Computed values

The (1 2 1) facet of orthorhombic YLaO3 (space group Pnma) was studied in DFT (r2SCAN), where its surface energy γ equals 1.13 J/m^2. Within r2SCAN+U, Cu2CoSiO5 (space group C2/c) is found to have a compression modulus of 94 GPa. Within r2SCAN+rVV10, the (110) surface of Bi3Se2S2 (space group C2/m) is found to have a surface energy γ of 0.15 J/m^2. Ca2C3 (space group C2/m) was studied in hybrid DFT (HSE06), where its calculated smallest direct band-gap energy E_g,dir equals 1.99 eV. Pd2Ni5 (space group Ibam) was studied in DFT (r2SCAN), where its crystallographic density D_x equals 9.87 g/cm^3, its formation energy ΔE_cp relative to the most competing phases equals 113 meV/atom, its E_coh equals 4.39 eV per atom and its DOS(E_F) equals 1.08 per eV per atom. Ba2Zr7O16 (space group R-3) was studied in DFT (r2SCAN), where its net spin moment equals 0.00 μ_B/atom. Within hybrid DFT (HSE06), Au2Rb6Se (space group R-3m) is found to have a calculated energy gap of 0.00 eV. Within hybrid DFT (HSE06), stannite CdAg2GeSe4 is found to have an average volume per atom of 26.6 Å3/atom.